First-principles data

Fe3Co2 (I4/mmm, tetragonal), (001) face, 7.0 Å thick film by r²SCAN -> calculated band gap 0.00 eV